DFT results

Formula  Symmetry  Case  Theory  E − E(P3m1) [meV atom⁻¹]
4H-SiC  P63mc  started as P63mc (form 2)  WC  0.00